Computed values

| Formula | System | Functional | Remark | Sm dopant segregation energy from the center of the film (negative favors segregation) [eV per Sm] |
|---|---|---|---|---|
| a free-standing (001) film of 6 cation layers cut from polar orthorhombic (Pca21) ZrO2 | polar axis c, 1×2 cell, with 2 × (OH⁻ added on the positive face and H⁺ added on the negative face), doped with 2 Sm for Zr and 1 O vacancy per 53 Å² cell, dopants in the outermost cation layer at the polarization's positive face | PBEsol on r²SCAN+rVV10 geometries | the same calculation in r2SCAN+rVV10 missed its lab check; includes a lasting rearrangement of the host; the doped film is only metastable with the dopants in the middle; includes a rearrangement of a face with the dopants in the middle | -0.277 |